DFT results

[HSE06 hybrid DFT] tetragonal NbTa₂ZrN₄ [No. 99], Sn(Zr) defect, 1 in 4 (remark: doubtful: the cell isn't fully relaxed): DOS within ~0.4 eV of E_F = 0.290 states/eV per atom
[v2-sregTM] cubic TlPr₃ [No. 221]: DOS within ~0.4 eV of E_F = 2.972 states/eV per atom, spin polarisation near the Fermi level = 69.34 %, largest local spin magnetic moment μ_spin = 2.242 μ_B
[r2SCAN meta-GGA] cubic AlSr₃O [No. 221], neutral Hᵢ defect, 40-atom cell: DOS within ~0.4 eV of E_F = 0.588 states/eV per atom
[r2SCAN+SOC] rhombohedral GaMg₃ [No. 166], neutral V(Ga) defect (site 2 of 2), 32-atom cell: DOS within ~0.4 eV of E_F = 0.350 states/eV per atom
[r2SCAN meta-GGA] tetragonal Mo₂WNbSi₈ [No. 139]: DOS within ~0.4 eV of E_F = 0.219 states/eV per atom
[HSE06 hybrid DFT] PtNiAuGa [P4mm]: DOS within ~0.4 eV of E_F = 0.260 states/eV per atom
[BEEF-vdW] orthorhombic AlZr₄N₂ [No. 63], Cl(N) defect, 1 in 8: DOS within ~0.4 eV of E_F = 0.465 states/eV per atom
[HSE06 hybrid DFT] primitive tetragonal Rh₄YB₄, S(B) defect, 1 in 16: DOS within ~0.4 eV of E_F = 0.272 states/eV per atom
[SCAN+rVV10] tetragonal Sc₂La₅Mg [No. 107], In(Mg) defect, 1 in 4: DOS within ~0.4 eV of E_F = 1.213 states/eV per atom
[DFT (PBEsol)] tetragonal Zn₂Rh₄HfMg [No. 123]: DOS within ~0.4 eV of E_F = 0.412 states/eV per atom
[rev-vdW-DF2] rhombohedral MoNb₄S₁₀ [No. 160], neutral V(S) defect (site 5 of 10), 45-atom cell: DOS within ~0.4 eV of E_F = 0.548 states/eV per atom
[r2SCAN+SOC] tetragonal Cu₂AgMg₃ [No. 123], neutral V(Cu) defect, 24-atom cell: DOS within ~0.4 eV of E_F = 0.309 states/eV per atom
[DFT (PBEsol)] triclinic W₃Ta₂S₁₀ [No. 1]: DOS within ~0.4 eV of E_F = 0.329 states/eV per atom
[DFT (PBEsol)] tetragonal In₄YLa₃ [No. 123]: DOS within ~0.4 eV of E_F = 0.716 states/eV per atom
[r2SCAN+SOC] tetragonal CoHfGe₂ [No. 129], Sc(Hf) defect, 1 in 8: DOS within ~0.4 eV of E_F = 0.468 states/eV per atom
[HSEsol] tetragonal Al₂GaZr [No. 139], Zn(Ga) defect, 1 in 9: DOS within ~0.4 eV of E_F = 0.269 states/eV per atom
[optB88-vdW] tetragonal SnAlMg₄ [No. 123], neutral Hᵢ defect, 24-atom cell: DOS within ~0.4 eV of E_F = 0.301 states/eV per atom
[r2SCAN meta-GGA] NbW2MoB4 [Amm2], neutral B vacancy (site 3 of 3), 24-atom cell (remark: doubtful: the average over energy may be far from the value at the Fermi level itself, and can even change the other way): DOS within ~0.4 eV of E_F = 0.374 states/eV per atom
[r2SCAN+D3(BJ)] rhombohedral tantalum disulfide [No. 166]: DOS within ~0.4 eV of E_F = 0.436 states/eV per atom
[r2SCAN-L] L12 InAg₃ (remark: doubtful): DOS within ~0.4 eV of E_F = 0.326 states/eV per atom
[BEEF-vdW] hexagonal Pb₃Zr₅Sb [No. 193], neutral V(Zr) defect (7-fold site), 36-atom cell: DOS within ~0.4 eV of E_F = 0.628 states/eV per atom
[r2SCAN meta-GGA] triclinic Al₉Cu₂Pt₄ [No. 2], Li(Cu) defect, 1 in 4: DOS within ~0.4 eV of E_F = 0.212 states/eV per atom
[r2SCAN meta-GGA] tetragonal AlNi₂V [No. 123]: DOS within ~0.4 eV of E_F = 0.865 states/eV per atom
[DFT-LDA] Cu3GeO4 [Pmn21]: DOS within ~0.4 eV of E_F = 0.629 states/eV per atom, largest local spin magnetic moment μ_spin = 0.000 μ_B